Calculated properties

Crystal, Space group, System, Theory, Remark, Result
zinc-blende GaP, F-43m, interstitial Ta, r²SCAN, the spin is unsure; a lower state may be missing; this charge state isn't settled, "on-site magnetic moment of Ta in the +4 charge state, integrated over the PAW sphere 0.39 μB; on-site magnetic moment of Ta in the +2 charge state, integrated over the PAW sphere 1.39 μB; on-site magnetic moment of Ta in the +1 charge state, integrated over the PAW sphere 0.90 μB; on-site magnetic moment of Ta in the 0 charge state, integrated over the PAW sphere 0.46 μB"
Al7BN8, "Cm, No. 8", "Ta(Al) center, an ordered alloy, on the 4b site with 4 N neighbours at a mean 1.90 Å", r²SCAN, the spin is unsure, "on-site magnetic moment of Ta in the -1 charge state, integrated over the PAW sphere 0.46 μB; on-site magnetic moment of Ta in the -3 charge state, integrated over the PAW sphere 0.45 μB"
WO3 (tungstic oxide), "P2_1/c, No. 14", Ta(W) center, r²SCAN, the spin is unsure; this charge state isn't settled, "on-site magnetic moment of Ta in the +2 charge state, integrated over the PAW sphere -0.02 μB"